wurtzite indium arsenide (space group P63mc, no. 186) (biaxially strained by -4.5% in the (0001) plane) was studied in GFN1-xTB (tight binding), where its strain energy Es equals 30.56 meV per atom and its average in-plane stress (tensile positive) equals -3.897 GPa.
Within MACE-MPA-0 (machine-learned potential), HfMo3N4 (space group P2/m, no. 10) (biaxially strained by -2% in the (001) plane) is found to have a strain energy Es of 16.38 meV per atom and an average in-plane stress (tensile positive) of -13.04 GPa.
Within CHGNet 0.3.0 (machine-learned potential), MoPt2 (space group Immm, no. 71) (sheared by +4.5% between the [001] and [010] axes) is found to have a strain energy Es of 3.221 meV per atom and a shear stress component of 1.787 GPa.
Within PET-OMat-S (machine-learned potential), Lu2RhCoC2 (space group Pmmm, no. 47) (biaxially strained by -1.5% in the (100) plane) is found to have a strain energy Es of 7.548 meV per atom and an average in-plane stress (tensile positive) of -5.622 GPa.
Fe2CoAu (space group P4/mmm, no. 123) (biaxially strained by -4.5% in the (110) plane) was studied in SevenNet-l3i5 (machine-learned potential) (remark: doubtful: it relaxed to a cell whose proportions differ from the given one's by over 8%), where its strain energy Es equals 47.64 meV per atom and its average in-plane stress (tensile positive) equals -13.20 GPa.
Ge9SnSi2 (space group Cm) (+4.5% uniaxial strain along [010], other dimensions held) was studied in GGA-PBEsol, where its strain energy Es equals 18.23 meV per atom and its σ (uniaxial, tension positive) equals 5.323 GPa.
wurtzite InP (space group P63mc) (+1% biaxial strain in the (0001) plane) was studied in GGA-PBEsol, where its strain energy Es equals 1.869 meV per atom and its average in-plane stress (tensile positive) equals 1.388 GPa.
In3Ga2AlSb6 (space group Cm, no. 8) (biaxially strained by +1.5% in the (001) plane, cell otherwise fixed) was studied in GGA-PBEsol, where its strain energy Es equals 4.709 meV per atom and its average in-plane stress (tensile positive) equals 1.582 GPa.
TiTa3Co8 (space group P-4m2) (-3% biaxial strain in the (001) plane) was studied in PET-OMat-S (machine-learned potential), where its strain energy Es equals 26.49 meV per atom and its average in-plane stress (tensile positive) equals -11.77 GPa.
Within rev-vdW-DF2, Ge2Si (space group P3m1, no. 156) (biaxially strained by +4.5% in the (0001) plane) is found to have a strain energy Es of 41.78 meV per atom and an average in-plane stress (tensile positive) of 5.908 GPa.
Within r²SCAN+D3(BJ), ZnSc2O4 (space group Fd-3m) (+1% biaxial strain in the (001) plane) is found to have a strain energy Es of 1.799 meV per atom and an average in-plane stress (tensile positive) of 2.432 GPa.
TaNb4P5 (space group P-6m2, no. 187) (biaxially strained by +2% in the (0001) plane, cell otherwise fixed) was studied in GGA-PBE, where its strain energy Es equals 13.33 meV per atom and its average in-plane stress (tensile positive) equals 6.726 GPa.
half-Heusler TiPtSn (space group F-43m) (+3% biaxial strain in the (001) plane) was studied in GGA-PBEsol, where its strain energy Es equals 21.51 meV per atom and its average in-plane stress (tensile positive) equals 5.922 GPa.
Within GGA-PBE, CdZnO2 (space group R3m, no. 160) (biaxially strained by +1.5% in the (10-10) plane) is found to have a strain energy Es of 2.854 meV per atom and an average in-plane stress (tensile positive) of 2.110 GPa.
Within GGA-PBEsol, NiCu9 (space group P-6m2, no. 187) (uniaxially strained by +2% along [11-20]) (remark: doubtful) is found to have a strain energy Es of 2.790 meV per atom.
Within EAM (force field), WMo (space group Pmmm, no. 47) (biaxially strained by -3% in the (100) plane) is found to have a strain energy Es of 47.68 meV per atom and an average in-plane stress (tensile positive) of -15.94 GPa.
Within MACE-MPA-0 (machine-learned potential), Ru4Ir (space group Cm, no. 8) (uniaxially strained by +3% along [010]) is found to have a strain energy Es of 21.08 meV per atom and a σ (uniaxial, tension positive) of 15.29 GPa.
Within DFT-LDA, CaMgNH (space group I41md, no. 109) (biaxially strained by +1.5% in the (100) plane, cell otherwise fixed) is found to have a strain energy Es of 3.148 meV per atom and an average in-plane stress (tensile positive) of 2.481 GPa.
Within PET-OMAD-S (machine-learned potential), Sn5STe4 (space group I4/mmm, no. 139) (biaxially strained by +1% in the (001) plane, cell otherwise fixed) is found to have a strain energy Es of 2.191 meV per atom and an average in-plane stress (tensile positive) of 1.169 GPa.
Within PET-MAD-S 1.6 (machine-learned potential), MgAg2In (space group Fm-3m, no. 225) (uniaxially strained by -3% along [111]) is found to have a strain energy Es of 7.234 meV per atom and a σ (uniaxial, tension positive) of -4.319 GPa.
fresnoite (Ba2TiSi2O8) (biaxially strained by -2.25% in the (100) plane) was studied in PET-MAD-S 1.6 (machine-learned potential), where its strain energy Es equals 6.581 meV per atom and its average in-plane stress (tensile positive) equals -3.259 GPa.
MgZnO2 (space group I-42d) (+1% biaxial strain in the (100) plane) was studied in MACE-MPA-0 (machine-learned potential), where its strain energy Es equals 0.781 meV per atom and its average in-plane stress (tensile positive) equals 0.995 GPa.
NiZnInBi (space group P3m1, no. 156) (biaxially strained by +1.5% in the (0001) plane) was studied in DFT-LDA (remark: doubtful), where its strain energy Es equals 4.029 meV per atom.
Within GGA-PBE, Na2ZnGe (space group Cmcm, no. 63) (sheared by +3.6% between the [010] and [100] axes) is found to have a strain energy Es of 1.001 meV per atom and a shear stress component of 0.346 GPa.